Calculated properties

| Crystal | System | Method | Remark | ²⁷Al Fermi contact coupling A_iso [MHz] | b(²⁷Al) = (A∥ − A_iso)/2 [MHz] |
|---|---|---|---|---|---|
| wurtzite aluminum nitride | gallium dopant on an aluminum site adjacent to a titanium dopant on an aluminum site, charge 0, spin 1/2, about C1 symmetry, nucleus: Al with 4 N at 1.87 to 1.90 Å, 3.15 Å from the atom with the most spin | HSE06 | the isotropic part lacks core polarization | 13.2 | 1.15 |
| corundum (aluminum oxide) | calcium dopant on an aluminum site adjacent to a hydrogen interstitial defect, charge +1, spin 1/2, about C1 symmetry, nucleus: Al with 6 O at 1.79 to 2.24 Å, 2.24 Å from the atom with the most spin | DD-PBE0 on HSE06 geometries | the isotropic part lacks core polarization | -23.4 | 0.44 |